Calculations on a 2D sheet of niobium tin sulfide (Nb2Sn3S10) in C2/m (2 ML) with rev-vdW-DF2 yield an EA of 5.8 eV.
With r2SCAN meta-GGA, we obtain for the (11-20) surface of KScSeTe in R3m (6.1 Å film) an EA of 3.2 eV.
Calculations on a neutral F vacancy in a sheet of ZrP2O6F2 (33-atom cell) with HISS (remark: doubtful) yield an EA of 3.7 eV.
Calculations on the (110) surface of Tl2GeF6 in Fm-3m (9.0 Å film) with HSEsol yield an EA of 2.7 eV.
With HSE06 hybrid DFT, we obtain for a (11-20) slab of strontium titanium oxide (SrTiO3) in R-3 (slab thickness = 8.0 Å) an EA of 1.5 eV. In experiments on SrTiO3 (Pm-3m), the electron affinity is 3.9 eV.
With r2SCAN meta-GGA, we obtain for a 2D sheet of AgP2VS6 (remark: not the ground state; doubtful: the run may have ended in a false, metastable or unconverged electronic or spin state) an EA of 5.9 eV.
Calculations on a (110)-oriented Cs2ThH2S4 surface in P-1 (slab thickness = 9.8 Å) with HSE06 hybrid DFT yield an EA of 1.7 eV.
With r2SCAN+D3(BJ)-ATM, we obtain for a 2D sheet of ZrSnS3Se in Pmn21 (1 layer thick) (remark: doubtful) an EA of 6.2 eV.
Calculations on a (110)-oriented CuBiSF2 surface in Cmcm (slab thickness = 3.7 Å) with DFT (PBEsol) yield an EA of 3.6 eV.
With HSE06 hybrid DFT, we obtain for a (010) slab of cadmium mercury sulfide (CdHg2S3) in Cc (slab thickness = 6.2 Å) an EA of 4.2 eV.
With HSE06+D3, we obtain for a 2D sheet of NaH3O2 in Pbca (1 layer thick) an EA of 1.0 eV.
Calculations on a (001)-oriented CdGeO3 perovskite surface (slab thickness = 10.5 Å) with r2SCAN+D3(BJ)-ATM yield an EA of 5.2 eV.
With r2SCAN meta-GGA, we obtain for a sheet of Sn2PtS5Se (remark: doubtful) an EA of 4.8 eV.
With r2SCAN+D4, we obtain for the (11-20) surface of Li2Ba2SbBi in P-6m2 (9.8 Å film) an EA of 2.2 eV.
With HISS, we obtain for a (11-20) slab of calcium antimonide (CaSb) in R3m (slab thickness = 7.2 Å) an EA of 3.7 eV.
With r2SCAN meta-GGA, we obtain for a (010) slab of calcium yttrium oxide (CaYO4) in Cm (slab thickness = 7.5 Å) an EA of 5.2 eV.
With sX-LDA, we obtain for a (111) slab of rubidium palladium fluoride (Rb2PdF6) in Fm-3m (slab thickness = 14.8 Å) an EA of 4.6 eV.
With PBE0@PBE, we obtain for a (10-10)-oriented wurtzite CdTe surface (slab thickness = 15.8 Å) an EA of 3.6 eV. Experimentally, CdTe (F-43m) has an electron affinity of 4.4 eV (approximate value).
With HSE06 hybrid DFT, we obtain for the (110) surface of MgZnS2 in I-42d (9.8 Å film) an EA of 2.9 eV.
With HISS, we obtain for the (11-20) surface of NaCuBrI in P3m1 (6.5 Å film) an EA of 2.3 eV.
Calculations on a (10-10) slab of potassium chromium sulfide (KCrS2) in P-3m1 (slab thickness = 12.4 Å) with DFT (PBEsol) yield an EA of 3.0 eV.
With sX-LDA, we obtain for a (100)-oriented Bi3SbS6 surface in Cmc21 (slab thickness = 10.9 Å) (remark: doubtful: the cells may differ in a second way, such as a distortion that only some of them made, so their differences needn't come from the stated change) an EA of 3.7 eV.
With HSEsol, we obtain for a (100)-oriented PuOBr surface in P4/nmm (slab thickness = 4.0 Å) an EA of 3.0 eV.
With r2SCAN meta-GGA, we obtain for a (110) slab of lanthanum gallium selenide (LaGaSe2) in Pmc21 (slab thickness = 10.2 Å) an EA of 3.4 eV.
Calculations on a (100)-oriented Ba2CdB2O6 surface in C2/m (slab thickness = 8.5 Å) with DFT (PBEsol) yield an EA of 1.6 eV.
Calculations on a film with its surfaces parallel to the (100) planes of barium gallium aluminum telluride (BaGaAlTe4) (≈8-Å-thick layer, indices in the ordered crystal's lattice basis) with TASK yield an EA of 3.1 eV.
Calculations on a (11-20) slab of mercury zinc telluride (Hg3ZnTe4) in R3m (slab thickness = 11.3 Å) with DFT (PBEsol) yield an EA of 4.3 eV.
With HSE06 hybrid DFT, we obtain for a (001) slab of potassium magnesium hydride (K2MgH4) in I4/mmm (slab thickness = 6.7 Å) an EA of 0.6 eV.
With SCAN+rVV10, we obtain for a film with its surfaces parallel to the (110) planes of Cs2In2As2S (ca. 12 Å thick, in the ordered crystal's own setting, outermost Cs sites occupied by Rb) an EA of 2.4 eV.
With HLE16, we obtain for a (010)-oriented CuAlSSe surface in Cc (slab thickness = 15.3 Å) an EA of 4.4 eV.
With PBEsol+D3(BJ), we obtain for a sheet of Ge3As2P in C2/m (2 layers) an EA of 3.9 eV.
Calculations on a (100) slab of sodium platinum telluride (Na2PtTe2) in Cmc21 (slab thickness = 7.8 Å) with BEEF-vdW yield an EA of 3.6 eV.